Computed values

1. corundum-type In2S3: strained cells' stresses (r2SCAN) P-wave modulus (AMSET input) 120 GPa
2. InNaS2 (I-42d): strained cells' stresses (r2SCAN+rVV10) P-wave modulus (AMSET input) 40 GPa
3. CdMgSi2P4 (I-4), temperature: 600, carriers: electrons, doping: 19: r2SCAN meta-GGA P-wave modulus (AMSET input) 135 GPa
4. KSi (I41/acd): strained cells' stresses (r2SCAN) P-wave modulus (AMSET input) 34 GPa
5. ZnMgTeSe (R3m): strained cells' stresses (r2SCAN+rVV10) P-wave modulus (AMSET input) 77 GPa
6. ThBa3Te7 (Imm2): strained cells' stresses (r2SCAN+rVV10) P-wave modulus (AMSET input) 56 GPa
7. AlCu2BS4 (I-4): strained cells' stresses (r2SCAN) P-wave modulus (AMSET input) 170 GPa
8. Ga2SrAs2 (P2/m), temperature: 300, bands: hse06, carriers: electrons, doping: 18: strained cells' stresses (r2SCAN) P-wave modulus (AMSET input) 111 GPa
9. Zn2SiSe4 (I-42m), temperature: 600, carriers: holes, doping: 19: strained cells' stresses (r2SCAN+rVV10) P-wave modulus (AMSET input) 79 GPa
10. Ga2SiSe (I-42d): strained cells' stresses (r2SCAN) P-wave modulus (AMSET input) 115 GPa
11. chalcopyrite ZnSiP2 (I-42d): strained cells' stresses (r2SCAN) P-wave modulus (AMSET input) 173 GPa
12. AlCd2AgS4 (I-4): strained cells' stresses (r2SCAN) P-wave modulus (AMSET input) 90 GPa
13. ScInS3 (Cmc21): strained cells' stresses (r2SCAN+rVV10) P-wave modulus (AMSET input) 67 GPa
14. SnAgLa3Se7 (P63): strained cells' stresses (r2SCAN+rVV10) P-wave modulus (AMSET input) 93 GPa
15. Ca2AsI (R-3m): strained cells' stresses (r2SCAN) P-wave modulus (AMSET input) 62 GPa
16. HgMgSeS (P3m1): strained cells' stresses (r2SCAN+rVV10) P-wave modulus (AMSET input) 75 GPa
17. Cd2GeSiAs4 (I-4): strained cells' stresses (r2SCAN+rVV10) P-wave modulus (AMSET input) 111 GPa
18. In2Cu2Te3S (C2): strained cells' stresses (r2SCAN+rVV10) P-wave modulus (AMSET input) 87 GPa
19. In3AgP2Te2 (P-4m2): strained cells' stresses (r2SCAN+rVV10) P-wave modulus (AMSET input) 83 GPa
20. Zn5Se4S (R3m), temperature: 900, carriers: holes, doping: 19: r2SCAN meta-GGA P-wave modulus (AMSET input) 109 GPa
21. GaCuTeS (I212121), temperature: 600, bands: hse06, carriers: holes, doping: 19: strained cells' stresses (r2SCAN+rVV10) P-wave modulus (AMSET input) 111 GPa
22. AlGa2N3 (Imm2): strained cells' stresses (r2SCAN) P-wave modulus (AMSET input) 359 GPa
23. Sr3GeBr2 (Immm): strained cells' stresses (r2SCAN) P-wave modulus (AMSET input) 47 GPa
24. AlGaCu2Te4 (I-4), temperature: 600, bands: hse06, carriers: electrons, doping: 19: strained cells' stresses (r2SCAN+rVV10) P-wave modulus (AMSET input) 95 GPa
25. ordered In1.5Ga0.5O3 (R3), temperature: 900, bands: hse06, carriers: electrons, doping: 19: strained cells' stresses (r2SCAN) P-wave modulus (AMSET input) 285 GPa
26. BeZnTe2 (I-42d), temperature: 600, bands: hse06, carriers: electrons, doping: 19: strained cells' stresses (r2SCAN+rVV10) P-wave modulus (AMSET input) 100 GPa
27. chalcopyrite GaAgS2: strained cells' stresses (r2SCAN+rVV10) P-wave modulus (AMSET input) 96 GPa
28. BiIrTe (P213): strained cells' stresses (r2SCAN) P-wave modulus (AMSET input) 220 GPa
29. SiTeS (P21/c): strained cells' stresses (r2SCAN) P-wave modulus (AMSET input) 15 GPa
30. Tl2SiSe3 (P-1): strained cells' stresses (r2SCAN+rVV10) P-wave modulus (AMSET input) 34 GPa
31. SnNa (I41/acd): strained cells' stresses (r2SCAN) P-wave modulus (AMSET input) 35 GPa
32. BeCd4Te5 (I-4): strained cells' stresses (r2SCAN+rVV10) P-wave modulus (AMSET input) 69 GPa